DFT results

With HSE06, we obtain for a vacant Al site near the interface of SiO2 on both polar faces of Al0.25Ga0.75N (3.1 Å into the Al0.25Ga0.75N from interface 1, the metal face, (0001), of Al0.25Ga0.75N against SiO2, at a site bonded to 4 N) (remark: one site in one model; shallow levels aren't counted; the defect moves or rebonds away from this site; includes a wider rearrangement of the stack) a stable defect charge at EF − EV = 0, with EV that of Al0.25Ga0.75N of 4 e and an equilibrium charge state with EF at the conduction band edge of Al0.25Ga0.75N of -3 e.
With TASK, we obtain for interstitial H near the interface of Si3N4 on the polar faces of Al0.25Ga0.75N (2.0 Å into the Al0.25Ga0.75N from interface 2, the N face, (000-1), of Al0.25Ga0.75N against Si3N4, bonded to 1 N at charge +1, bonded to 3 Al at charge -1) (remark: one site in one model; shallow levels aren't counted) a stable defect charge at EF − EV = 0, with EV that of Al0.25Ga0.75N of 1 e and an equilibrium charge state with EF at the conduction band edge of Al0.25Ga0.75N of -1 e.